{"formula": "AuYO2", "sg": "#99", "xc": "rev-vdW-DF2", "crystal density [g/cm³]": 9.379, "average nearest-neighbor distance [Å]": 2.299, "a [Å]": 4.071, "lattice parameter c [Å]": 3.397, "average distance from the Y site to its 4 nearest neighbors [Å]": 2.267}